LiBa2AgSb2 (P-6m2) was studied in vdW-DF-cx, where its atomic volume equals 31.0 Å^3/atom.
Within PBE0, ordered Mg0.25Cd0.25Hg0.5Se (No. 121) (-0.8% uniaxial strain along [100]) is found to have a calculated minimum direct band gap of 1.684 eV, an E_strain of 0.150 meV per atom and a stress along the uniaxial loading direction (positive for tension) of -0.209 GPa.
Within r²SCAN, AgZn2Nb (No. 123) is found to have an atomic volume of 15.7 Å^3/atom.
AuSc5 (No. 12) was studied in r²SCAN, where its minimum optical phonon frequency ω_min at the Γ point (imaginary modes negative) equals 65.89 cm^-1.
NiPdAg3 (No. 10) (at 8 GPa) was studied in GGA-PBEsol, where its d_max from Ag to its first coordination shell equals 2.805 Å and its volumetric change equals -4.569 %.
ordered Ge0.5Sn0.5PbC (No. 119) was studied in HISS, where its atomic volume equals 21.5 Å^3/atom.
SnBaLi2O4 (No. 121) was studied in GGA-PBEsol (remark: without LO-TO splitting), where its highest-frequency Γ mode without LO–TO splitting equals 618 cm^-1.
Within TM, AlAuS2 (No. 122) is found to have a harmonic mean of the directional hole effective masses of 0.719 m_e.